We ran r2SCAN meta-GGA on CdSnSiGeO$_7$ [P1, triclinic] and found that its energy of mixing from CdSnGe2O7 and CdSnSi2O7 in the C2 structure is 2.014 meV/atom.